DFT results

gas-phase reaction CH2CHCHCCCH2 → CH2CHCCCCH + H2; CCSD(T)//PBE0-D3(BJ) (remark: the same calculation in ωB97M-V missed its lab check on main-group barriers); single-step activation enthalpy at 298 K: 336.6 kJ/mol
gas-phase reaction C6H5NH2 + Si(OH)(OSiH3)3 → H2O + Si(OSiH3)3(NHC6H5), second reactant: a molecular model of a lone silanol; surface modeled: silica; r2SCAN-D4//ωB97X-D3(BJ) (remark: not checked against measurements); ΔH‡ (298 K, singlet path, vs. separated reactants): 105.4 kJ/mol
the gas-phase reaction Al(CH3)3 + Si(OH)(OSiH3)3 → Al(CH3)2(OH) + Si(CH3)(OSiH3)3, second reactant: a molecular model of a lone silanol; surface modeled: silica; r2SCAN-D4//ωB97X-D3(BJ) (remark: not checked against measurements); ΔH‡ (298 K, singlet path, vs. separated reactants): 10.7 kJ/mol
the gas-phase reaction H2O + Si(NH2)4 → NH3 + Si(OH)(NH2)3, second reactant: a molecular model of an amino group; surface modeled: silicon nitride; PW6B95-D3(BJ)//ωB97X-D3(BJ) (remark: not checked against measurements); ΔH‡ (298 K, singlet path, vs. separated reactants): 71.4 kJ/mol
gas-phase reaction MoCl4(NCMe)2 + H2 → MoHCl3(NCMe)2 + HCl, NCMe: acetonitrile; ωB97M(2)//PBE0-D3(BJ) (remark: not checked against measurements; oxidative addition wasn't searched); ΔH^‡ at 298 K for one step, referenced to isolated reactants: 138.5 kJ/mol
the gas-phase reaction Ir(C5Me5)(chd) + NH3 → Ir(NH2)(chd) + C5Me5H, chd: 1,3-cyclohexadiene; ωB97M-V//PBE0-D3(BJ) (remark: not checked against measurements; the saddle lies below the separated products; the barrier from the reactants' complex may be much higher); ΔH^‡ at 298 K for one step, referenced to isolated reactants: 191.8 kJ/mol; Δ‡G (one step, 298 K, 1 bar, from separated reactants): 240 kJ/mol; Δ‡G (one step, 500 K, 1 bar, from separated reactants): 273 kJ/mol; Δ‡G (one step, 700 K, 1 bar, from separated reactants): 306 kJ/mol
gas-phase reaction Mo(MeCp)(CO)2(NO) + SiH(NH2)3 → MoH(CO)2(NO) + Si(NH2)3(cyclo[C(CH3)CHCHCHCH]), second reactant: a molecular model of a hydride on nitride; surface modeled: silicon nitride; r2SCAN-D4//ωB97X-D3(BJ) (remark: not checked against measurements; the saddle lies below the separated products; another of the model's groups binds in the highest saddle, which may lie too low); ΔH‡ (298 K, singlet path, vs. separated reactants): 135.3 kJ/mol
the gas-phase protolysis TiI4 + HCOOH → Ti(HCOO)I3 + HI; CCSD(T)//ωB97X-D3(BJ) (remark: the same calculation in ωB97M-V missed its lab check on activation energies; its basis overbinds saddles with such heavy atoms, so the barrier is probably too low); ΔH‡ (298 K, singlet path, vs. separated reactants): 33.4 kJ/mol
the gas-phase reaction Ti(N(CH3)2)4 + C6H5OH → Ti(OC6H5)(N(CH3)2)3 + HN(CH3)2, second reactant: a molecular model of a phenolic hydroxyl; surface modeled: an oxidised carbon mask, or a resist; PW6B95-D3(BJ)//ωB97X-D3(BJ) (remark: not checked against measurements); ΔH‡ (298 K, singlet path, vs. separated reactants): -18.2 kJ/mol
gas-phase reaction Ta(NtBu)(NMe2)3 + HF → Ta(NtBu)F(NMe2)2 + HNMe2; ωB97M(2)//PBE0-D3(BJ) (remark: not checked against measurements; the reactants first form a complex; the barrier from the reactants' complex may be much higher); ΔH^‡ at 298 K for one step, referenced to isolated reactants: -30.9 kJ/mol
homogeneous gas-phase silylation step TaCl5 + SiH4 → Ta(SiH3)Cl4 + HCl; PBE0-D3(BJ)//ωB97X-D3(BJ) (remark: not checked against measurements); ΔH‡ (298 K, singlet path, vs. separated reactants): 126.4 kJ/mol
the gas-phase reaction MoCl5 + C6H5OH → Mo(OC6H5)Cl4 + HCl, second reactant: a molecular model of a phenolic hydroxyl; surface modeled: an oxidised carbon mask, or a resist; PW6B95-D3(BJ)//ωB97X-D3(BJ) (remark: not checked against measurements); H(TS) − H(separated reactants) at 298 K on the doublet (S = 1/2) surface: 10.3 kJ/mol